{"formula": "bare Mo(110)", "case": "Cl atom (in Cl3Hf; bonded to Hf, and to Mo of the surface; one of 2 alike) of the adsorbed product of the step HfCl4 → HfCl3* + Cl*, coverage 0.89 per nm²", "xc": "PBEsol ΔSCF on r2SCAN+rVV10 geometries", "remark": "not checked against measurements; the product may have lower forms", "Cl 2p3/2 XPS chemical shift referenced to Cl bonded to Hf in the free HfCl4 molecule after addition of the adsorbate-free surface's work function [eV]": -2.17}